{"formula": "orthorhombic Zr₃MoSi₂", "sg": "Cmmm, orthorhombic", "xc": "DFT (PBEsol)", "Debye temperature Θ_D from the average sound velocity [K]": 383.8}
{"formula": "tetragonal Cu₂HgSiS₄", "sg": "I4̄2m, tetragonal", "xc": "DFT-LDA", "Debye temperature Θ_D from the average sound velocity [K]": 307.2}
{"formula": "tetragonal TaAgPtZn", "sg": "I4̄m2, tetragonal", "xc": "DFT (PBEsol)", "Debye temperature Θ_D from the average sound velocity [K]": 225.0}
{"formula": "orthorhombic InGa₂P₂Sb", "sg": "Imm2, orthorhombic", "xc": "DFT (PBEsol)", "Debye temperature Θ_D from the average sound velocity [K]": 298.4}
{"formula": "NbRu2Cu", "sg": "P4/mmm", "xc": "DFT (PBEsol)", "Debye temperature Θ_D from the average sound velocity [K]": 444.0}
{"formula": "tetragonal Nb₂VZn", "sg": "P4/mmm, tetragonal", "xc": "DFT (PBEsol)", "Debye temperature Θ_D from the average sound velocity [K]": 308.8}
{"formula": "rhombohedral Cd₃Mg₂S₄Te", "sg": "R3m, rhombohedral", "xc": "DFT (PBEsol)", "Debye temperature Θ_D from the average sound velocity [K]": 226.1}
{"formula": "tetragonal TiPt₄", "sg": "I4/m, tetragonal", "xc": "HSE06 hybrid DFT", "Debye temperature Θ_D from the average sound velocity [K]": 286.0}
{"formula": "monoclinic Hg₃MgSSe₃", "sg": "Pm, monoclinic", "xc": "DFT (PBEsol)", "Debye temperature Θ_D from the average sound velocity [K]": 158.9}
{"formula": "orthorhombic BaSrCoPdN", "sg": "Imma, orthorhombic", "xc": "SevenNet-0 (machine-learned potential)", "Debye temperature Θ_D from the average sound velocity [K]": 227.1}
{"formula": "NaCaMgInBr6", "sg": "R3", "xc": "DFT (PBEsol)", "Debye temperature Θ_D from the average sound velocity [K]": 166.0}
{"formula": "orthorhombic Ni₂TaAl₃", "sg": "Cmmm, orthorhombic", "xc": "DFT (PBEsol)", "Debye temperature Θ_D from the average sound velocity [K]": 446.6}
{"formula": "monoclinic Ba₂SnPbO₆", "sg": "C2/m, monoclinic", "xc": "MACE-MPA-0 (machine-learned potential)", "Debye temperature Θ_D from the average sound velocity [K]": 330.6}
{"formula": "tetragonal CuAl₃As₂Se₂", "sg": "P4̄m2, tetragonal", "xc": "DFT (PBEsol)", "Debye temperature Θ_D from the average sound velocity [K]": 331.8}
{"formula": "rhombohedral CsLaTl₂I₆", "sg": "R3, rhombohedral", "xc": "DFT (PBEsol)", "Debye temperature Θ_D from the average sound velocity [K]": 59.09}
{"formula": "tetragonal MgZrNi₂", "sg": "P4/mmm, tetragonal", "xc": "GAM", "Debye temperature Θ_D from the average sound velocity [K]": 367.3}
{"formula": "orthorhombic CoAuIn", "sg": "Imma, orthorhombic", "xc": "r2SCAN meta-GGA", "Debye temperature Θ_D from the average sound velocity [K]": 279.5}
{"formula": "tetragonal Mg₆NiPtPd₄", "sg": "I4/mmm, tetragonal", "xc": "BEEF-vdW", "Debye temperature Θ_D from the average sound velocity [K]": 253.3}
{"formula": "rhombohedral BaPdInAl", "sg": "R3m, rhombohedral", "xc": "HSE06 hybrid DFT", "Debye temperature Θ_D from the average sound velocity [K]": 207.4}
{"formula": "LaAgCdP2", "sg": "P3m1", "xc": "DFT (PBEsol)", "Debye temperature Θ_D from the average sound velocity [K]": 292.1}
{"formula": "rhombohedral SrNiSi₂", "sg": "R3̄m, rhombohedral", "xc": "HSE06 hybrid DFT", "Debye temperature Θ_D from the average sound velocity [K]": 418.1}
{"formula": "orthorhombic YNi₄Al", "sg": "Cmmm, orthorhombic", "xc": "DFT (PBEsol)", "Debye temperature Θ_D from the average sound velocity [K]": 449.4, "measured": "YNi4Al (Haucke compound, P6/mmm): Debye temperature 449.4 K (polycrystal, calorimetric, low-temperature calorimetry)"}
{"formula": "tetragonal HfPd₂Au", "sg": "I4/mmm, tetragonal", "xc": "DFT (PBEsol)", "Debye temperature Θ_D from the average sound velocity [K]": 304.7}
{"formula": "BaTiAs2O8", "sg": "P-3m1", "xc": "DFT (PBEsol)", "Debye temperature Θ_D from the average sound velocity [K]": 401.3}